Within r2SCAN+rVV10, Ba2HN (R-3m) is found to have a calculated bandgap of 1.6 eV. the sodium barium rhodium hydride NaBaRhH6 (F-43m) was studied in HSE, where its calculated bandgap equals 4.4 eV. O4PbS (P3221) was studied in HSE, where its calculated bandgap equals 6.0 eV. Sr3OI3Cl (P-1) was studied in r2SCAN+rVV10, where its calculated bandgap equals 3.9 eV.